First-principles data

SrLa<sub>2</sub>Bi<sub>2</sub>O<sub>2</sub> (I4/mmm); r2SCAN; crystallographic density D<sub>x</sub>: 7.11 g cm⁻³; decomposition energy ΔE<sub>d</sub> (compound minus competing phases): 33 meV atom⁻¹; cohesive energy E<sub>c</sub>: 5.19 eV atom⁻¹; density of states at the Fermi level: 0.20 per eV per atom
ScCo (Pm-3m); r2SCAN; crystallographic density D<sub>x</sub>: 5.58 g cm⁻³; cohesive energy E<sub>c</sub>: 4.67 eV atom⁻¹; density of states at the Fermi level: 0.285 per eV per atom
MgCu<sub>2</sub>Zn (Fm-3m); r2SCAN; crystallographic density D<sub>x</sub>: 6.65 g cm⁻³; decomposition energy ΔE<sub>d</sub> (compound minus competing phases): 69 meV atom⁻¹; cohesive energy E<sub>c</sub>: 2.84 eV atom⁻¹; density of states at the Fermi level: 0.26 per eV per atom
AgZn3 (P-6m2); r2SCAN; crystallographic density D<sub>x</sub>: 8.42 g cm⁻³; decomposition energy ΔE<sub>d</sub> (compound minus competing phases): 19 meV atom⁻¹; cohesive energy E<sub>c</sub>: 1.84 eV atom⁻¹; density of states at the Fermi level: 0.23 per eV per atom
Rb<sub>3</sub>KBa<sub>4</sub>Ti<sub>4</sub>Nb<sub>4</sub>O<sub>24</sub> (Cm); r2SCAN; crystallographic density D<sub>x</sub>: 5.60 g cm⁻³; decomposition energy ΔE<sub>d</sub> (compound minus competing phases): 16 meV atom⁻¹; cohesive energy E<sub>c</sub>: 6.16 eV atom⁻¹
Ga6ON5 (R3m); r2SCAN; crystallographic density D<sub>x</sub>: 6.05 g cm⁻³; decomposition energy ΔE<sub>d</sub> (compound minus competing phases): 34 meV atom⁻¹; cohesive energy E<sub>c</sub>: 4.46 eV atom⁻¹
LuYNiRh (F-43m); r2SCAN; crystallographic density D<sub>x</sub>: 9.33 g cm⁻³; decomposition energy ΔE<sub>d</sub> (compound minus competing phases): 55 meV atom⁻¹; cohesive energy E<sub>c</sub>: 5.25 eV atom⁻¹; density of states at the Fermi level: 0.55 per eV per atom
YCoGe<sub>2</sub> (Cmcm); r2SCAN; crystallographic density D<sub>x</sub>: 6.95 g cm⁻³; decomposition energy ΔE<sub>d</sub> (compound minus competing phases): 7 meV atom⁻¹; cohesive energy E<sub>c</sub>: 4.76 eV atom⁻¹; density of states at the Fermi level: 0.43 per eV per atom
BaPd3Ge2 (P6/mmm); PBEsol; crystallographic density D<sub>x</sub>: 8.67 g cm⁻³; decomposition energy ΔE<sub>d</sub> (compound minus competing phases): 55 meV atom⁻¹; density of states at the Fermi level: 0.73 per eV per atom
BaZn<sub>2</sub>As<sub>2</sub> (P-3m1); r2SCAN; crystallographic density D<sub>x</sub>: 5.76 g cm⁻³; decomposition energy ΔE<sub>d</sub> (compound minus competing phases): 39 meV atom⁻¹; cohesive energy E<sub>c</sub>: 2.94 eV atom⁻¹
Ti<sub>4</sub>MoN<sub>2</sub> (I4/mmm); r2SCAN; crystallographic density D<sub>x</sub>: 5.99 g cm⁻³; decomposition energy ΔE<sub>d</sub> (compound minus competing phases): 65 meV atom⁻¹; cohesive energy E<sub>c</sub>: 6.04 eV atom⁻¹; density of states at the Fermi level: 0.73 per eV per atom
TlScSe2 (R-3m); r2SCAN; crystallographic density D<sub>x</sub>: 6.47 g cm⁻³; decomposition energy ΔE<sub>d</sub> (compound minus competing phases): -37 meV atom⁻¹; cohesive energy E<sub>c</sub>: 4.25 eV atom⁻¹
Sb<sub>2</sub>O<sub>2</sub>ClF (Pc); r2SCAN+rVV10; crystallographic density D<sub>x</sub>: 4.93 g cm⁻³; cohesive energy E<sub>c</sub>: 3.87 eV atom⁻¹
HoScPd (Pnma); r2SCAN; crystallographic density D<sub>x</sub>: 7.81 g cm⁻³; decomposition energy ΔE<sub>d</sub> (compound minus competing phases): -7 meV atom⁻¹; density of states at the Fermi level: 0.97 per eV per atom
In3AlN4 (I-42m); r2SCAN+rVV10; crystallographic density D<sub>x</sub>: 6.34 g cm⁻³; decomposition energy ΔE<sub>d</sub> (compound minus competing phases): 33 meV atom⁻¹; cohesive energy E<sub>c</sub>: 4.36 eV atom⁻¹
Cs2MgSb (R3m); r2SCAN; crystallographic density D<sub>x</sub>: 3.00 g cm⁻³; decomposition energy ΔE<sub>d</sub> (compound minus competing phases): 113 meV atom⁻¹; cohesive energy E<sub>c</sub>: 1.85 eV atom⁻¹